LAK on r2SCAN geometries run on amorphous InGaZnO4, Zn atom (bonded to 4 O; 3.13 Å from the defect) at interstitial H (charge -1; as a hydroxyl; nearest metals Ga at 2.4 Å, Ga at 2.4 Å, Zn at 2.6 Å, Zn at 3.1 Å and Zn at 3.1 Å) (remark: such values missed their lab check; a learned potential made the glass; metals trap two of the electrons, and in HSE06 such forms are almost never as stable as charge +1; includes a lasting rearrangement of the glass) finished: ⁶⁷Zn NQCC (C_Q) = 27.0 MHz